DFT results

Task: estimate the r²SCAN result for V_O+SH near the interface of amorphous SiO$_2$ on amorphous InGaZnO$_4$ (1.3 angstroms inside the InGaZnO$_4$ (amorphous) from interface 1) (remark: one site in one model; a lower structure may be missing; the passivant doesn't stay bonded at the defect; includes a wider rearrangement of the stack; an unsure charge correction; not checked against measurements).
Answer: passivation reaction energy (negative if exothermic) exchanging atoms with orthorhombic S8 and H2 molecules (Fermi level at mid-gap of amorphous InGaZnO4) -1.30 eV and energy change on passivation from H$_2$S, evolving 1/2 H$_2$, with the Fermi level at midgap of amorphous InGaZnO$_4$ (exothermic < 0) -1.02 eV

Q: What does HSE06 give for a Si dangling bond (backed by three O) with added SH near the interface of nitrided SiO2 on Si(001) (5.9 angstroms inside the SiO$_2$ (amorphous) from interface 1) (remark: one site in one model; the site was built around H, so may be tight; a lower structure may be missing; not checked against measurements)?
A: The passivation reaction energy (negative if exothermic) exchanging atoms with orthorhombic S8 and H2 molecules (Fermi level at mid-gap of Si) is -0.96 eV and the passivation energy with H$_2$S, releasing 1/2 H$_2$ (negative if exothermic, Fermi level at Si midgap) is -0.53 eV.

Task: estimate the HSE06 result for an As dangling bond (backed by two Ga) with added SH near the interface of Al2O3 on As-terminated GaAs(001) (0.7 Å into the GaAs from interface 1, the upper As-terminated (001) face of GaAs against Al2O3) (remark: one site in one model; the site was built around H, so may be tight; a lower structure may be missing; the passivant doesn't stay bonded at the defect; the defect moves or rebonds away from this site; not checked against measurements).
Answer: passivation reaction energy (negative if exothermic) exchanging atoms with orthorhombic S8 and H2 molecules (Fermi level at mid-gap of GaAs) -0.76 eV and passivation reaction energy (negative if exothermic) from H$_2$S, releasing 1/2 H$_2$, Fermi level at mid-gap of GaAs -0.34 eV